With DFT-r2SCAN, we obtain for Nd2Ta2O7Cl2 [C2/m, No. 12] a mean atomic volume of 15 Å^3/atom. With DFT-r2SCAN, we obtain for Sr5Ta5O17 [Pnnm, No. 58] a mean atomic volume of 14 Å^3/atom. Calculations on Gd5As2O10Cl [C2/m, No. 12] with DFT-r2SCAN yield a mean atomic volume of 15 Å^3/atom. With DFT-r2SCAN, we obtain for Ca2MnIr2 [Immm, No. 71] a mean atomic volume of 21 Å^3/atom. With r²SCAN+rVV10, we obtain for PaI4 (protactinium tetraiodide) [C2/c, No. 15] a mean atomic volume of 45 Å^3/atom. Calculations on LaInGeS4 [P21, No. 4] with r²SCAN+rVV10 yield a mean atomic volume of 26 Å^3/atom. Calculations on BaSr4Pd2 [Ima2, No. 46] with DFT-r2SCAN yield a mean atomic volume of 41 Å^3/atom. Calculations on Rb2CuBrF6 [I4/mmm, No. 139] with DFT-r2SCAN yield a mean atomic volume of 18 Å^3/atom.